Simulation summary

a-Al₂O₃ surface terminated by OH (7.2 nm⁻²), with Ru(PhEt)(Et-chd) anchored through Ru to the O of a surface O-H group whose H has moved to the Et-chd ligand, reaction Ru(PhEt)(Et-chd·H)* + H2 → Ru(Et-chd·H)(H2)* + PhEt (with further changes of bonds), lateral cell area 1.11 nm², under 10 Pa of gas by transition-state theory on optB88-vdW//r2SCAN+rVV10 (remark: not checked against measurements; a higher saddle may lie on the way; a lower path may exist; one patch of a glass that a learned potential made; other bonds change too; the slab has a lower form) → log10 of the net rate per site in s⁻¹ at 150 °C, ignoring competing reactions 1.4, log10 of the net rate per site in s⁻¹ at 250 °C, ignoring competing reactions 1.8, log10 of the net rate per site in s⁻¹ at 350 °C, ignoring competing reactions 2.2, log10 of the net rate per site in s⁻¹ at 450 °C, ignoring competing reactions 2.4
amorphous multicomponent oxide with In, Ga and Zn cations in a mole ratio of 1:4:1, In atom (bonded to 5 O; 3.18 Å from the defect) at interstitial H (charge -1; as H on metal; nearest metals Ga at 1.6 Å, Ga at 2.9 Å, Ga at 3.1 Å, In at 3.2 Å and In at 3.2 Å) by HSE06 on r2SCAN geometries (remark: such values missed their lab check, which had only other elements; a learned potential made the glass; usually not the lowest form at this charge; includes a lasting rearrangement of the glass) → nuclear quadrupole interaction constant C_Q(¹¹⁵In) -156 MHz
gas-phase ion-pair formation e⁻ + CF3CH=CF2 → CF3CCF2⁺ (rearranged) + H⁻ + e⁻, parent molecule: 1,1,3,3,3-pentafluoropropene by r2SCAN-D4//ωB97X-D3(BJ) (remark: not checked against measurements) → 0 K thermochemical threshold energy 11.77 eV
SiCl₃N(CH₃)₂(ads) → N(CH₃)₂(ads) + SiCl₃(ads) on IrSi(011) with Si termination, axes b < a < c by RPBE//rev-vdW-DF2 (remark: only an estimate, as no saddle converged; further bonds break past the saddle; the reactant is unbound in this method, so this means little) → activation energy from the adsorbed reactant 0.34 eV
α-cristobalite SiO2(101) with 4.9 NH2 per nm², band of the antisymmetric deformation of CH3 bonded to C (mixed with the scissor of CH2 bonded to C and N; antisymmetric deformation of CH3 bonded to N; 7 modes per cell) at the reacting site after the step N-H* + Hf(NEtMe)4 → N-Hf(NEtMe)3* + HNEtMe, 1.6 nm² cell by r2SCAN+rVV10 (remark: such values missed their lab check in r2SCAN+rVV10; one of several forms of this termination; the product may have lower forms) → lowest harmonic normal-mode frequency within the band 1460 1/cm, harmonic wavenumber of the highest mode in the band 1496 1/cm, harmonic wavenumber ν̃ probed by a surface-normal electric field 1474 1/cm, harmonic vibrational frequency (E ∥ surface) 1479 1/cm
InGaZnO₄ in the amorphous state, Ga atom (bonded to 4 O; 2.83 Å from the defect) at interstitial H (charge -1; as H on metal; nearest metals Zn at 1.8 Å, In at 2.0 Å, Ga at 2.8 Å, Ga at 3.1 Å and In at 3.2 Å) by LAK on r2SCAN geometries (remark: such values missed their lab check; a learned potential made the glass; usually not the lowest form at this charge; the sign means little, as η is near 1) → gallium-71 quadrupolar coupling C_Q -14.0 MHz
clean (0001) facet of Ru, reaction BuCCH → C6H9* + H* (by C-H scission; BuCCH = 1-hexyne), lateral cell area 1.01 nm², under 10 Pa of gas by transition-state theory on rev-vdW-DF2//r2SCAN+rVV10 (remark: this method missed its lab check on sticking probabilities; assumes that the H is carried off) → log10 of the net rate per site in s⁻¹ at 150 °C, ignoring competing reactions 4.4, log10 of the net rate per site in s⁻¹ at 250 °C, ignoring competing reactions 4.4, log10 of the net rate per site in s⁻¹ at 350 °C, ignoring competing reactions 4.4, log10 of the net rate per site in s⁻¹ at 450 °C, ignoring competing reactions 4.3
polar o-phase (Pca21) Hf₀.₅Zr₀.₅O₂ (011) film with 8 layers of metal ions and vacuum on both sides, Ps along c, interleaved Hf and Zr atomic layers, double-sided HCl adsorption, 3 per side per 37 Å² cell by r2SCAN+rVV10 (remark: not checked against measurements; it may have no barrier to the lower form; only metastable) → d_avg(OH–cation) for 3-fold coordination at the positive polar surface 2.20 Å, mean atoms-in-molecules (AIM) charge of OH shared by 3 cations on the positively poled face -0.68 e, mean Bader charge of H2O bound to no cations (at the polarization's positive face) 0.05 e
clean (111) facet of Cu, reaction [CH3S]* + HfCl4 → Cl* + [CH3S]HfCl3 at a full inhibitor layer of methanethiol (bound by MeSH → CH3S* + ½ H2; 6.1 per nm²), lateral cell area 1.48 nm², under 10 Pa of gas by transition-state theory on rev-vdW-DF2//r2SCAN+rVV10 (remark: not checked against measurements; from a constrained structure, not a true saddle; with estimated vibrations) → Arrhenius activation energy for reaction from the adsorbed state (250 °C) 0.59 eV, log10 of the rate constant from the adsorbed state in s⁻¹ at 250 °C 7.4, log10 of the reaction probability at 250 °C -6.4
initially bare Mo(110), after adsorbing 10.7 F per nm², reaction F(g) → F(surface), 0.84 nm² cell by r2SCAN+rVV10 (remark: this method missed its lab check) → mean ΔE_rxn from zero up to this coverage -5.17 eV
monoclinic β polymorph of Ga₂O₃ (C2/m) with O-site Se doping (site fraction 2.78%, dopant density 1.6×10²¹/cm³), periodic array of neutral dopants, site beside 3 Ga (1 of them tetrahedral), at the undoped r2SCAN lattice, no spin-orbit coupling by HSE06 on r2SCAN geometries (remark: not checked against measurements) → computed mean energy of the lowest impurity band in the gap (above the valence band edge) 0.57 eV, computed bottom of the lowest impurity band in the gap (above the valence band edge) 0.50 eV, computed top of the lowest impurity band in the gap (above the valence band edge) 0.85 eV, filling of the lowest impurity band in the gap 100 %, share on Se of the lowest impurity band in the gap 31 %, share on Se's neighbors of the lowest impurity band in the gap 12 %
amorphous In-Ga oxide (In:Ga = 1:1), O atom (bonded to 2 In and 1 Ga; 3.11 Å from the defect) at interstitial H (charge -1; as a hydroxyl; nearest metals Ga at 2.5 Å, In at 2.7 Å, Ga at 2.8 Å, In at 3.1 Å and Ga at 3.3 Å) by r²SCAN (remark: such values missed their lab check; a learned potential made the glass; it may ionize in a larger cell; metals trap two of the electrons, and in HSE06 such forms are almost never as stable as charge +1; includes a lasting rearrangement of the glass) → C_Q (e²qQ/h) of ¹⁷O 5.16 MHz, electric field gradient asymmetry parameter 0.31